First-principles data

polar orthorhombic (Pca21) Hf0.5Zr0.5O2 with Ti on 6.25% of the cation sites, (111) film at -3% biaxial strain, one quasi-random Hf15Zr15Ti2O64 cell
functional: r2SCAN+rVV10
mean Born charge of titanium: 5.18 e
mean Born charge of hafnium: 5.27 e
mean Born charge of zirconium: 5.35 e
mean Born charge of oxygen: -2.65 e

Ti-doped monoclinic ZrO2 (P21/c) with 6.25% of cation sites substituted, lattice-matched to the polar phase's (001) plane under +3% biaxial strain, own minimum-energy orientation, cation disorder from a single Zr30Ti2O64 SQS
functional: r2SCAN+rVV10
mean Born charge of titanium: 5.15 e
mean Born charge of zirconium: 5.31 e
mean Born charge of oxygen: -2.65 e